Crystal  Symmetry  System  Theory  Remark  E_vac − E_VBM [eV]  experimental value
ordered W0.5Mo0.5O3  Pm  isolated sheet, 2-layer  PBE0@PBE  doubtful  10.3  -
InGaNSb  R3m  (11-20) surface, slab thickness = 7.7 Å  vdW-DF-C09  -  4.4  -
β-trisilicon tetranitride  P63/m  (0001) surface, slab thickness = 4.4 Å  r²SCAN  -  6.0  -
zinc-blende GaAs  F-43m  (110) surface, 6.1 Å film  PBE+D3(BJ)  -  5.0  ionisation energy = 5.48 eV (single crystal, (110) face, 1x1 surface)
Hg2ZnTe3  -  (010) film, about 13 Å thick ({110} on the underlying cubic axes), with Se for the outermost Te  RPBE+D3  -  4.9  -
Cd3S2Se  Imm2  (010) surface, 6.3 Å film  HSE06@PBE  -  6.3  -
Ge3Si  R3m  (11-20) surface, 6.0 Å film, hydrogen-capped  r²SCAN  -  4.8  -
BiGaCS  R3m  isolated sheet, 1 ML  PBE+D3(BJ)  doubtful  6.1  -
antifluorite dimagnesium stannide  -  (111) surface, slab thickness = 11.8 Å  PBE  -  3.4  -
GaAlP2  R3m  (11-20) surface, 3.9 Å film  HSE06@PBE  -  6.3  -
MgInAlO4  R3m  (11-20) surface, slab thickness = 4.9 Å  PBE  -  5.5  -
HfSiO4  P-421m  (100) surface, 4.5 Å film  HSE06  -  9.3  -
ordered GaSe0.5S0.5  R3m  isolated sheet, 1 ML  r²SCAN+rVV10  doubtful  6.2  -
SnO2  P3121  (10-10) surface, 7.6 Å film  PW91  -  7.0  SnO2 (P42/mnm): ionisation energy = 8.6 eV
silver cobaltite  R-3m  (11-20) surface, slab thickness = 5.7 Å  r²SCAN  -  4.8  -
magnesium telluride  F-43m  (110) surface, slab thickness = 20.7 Å  rSCAN  -  6.2  -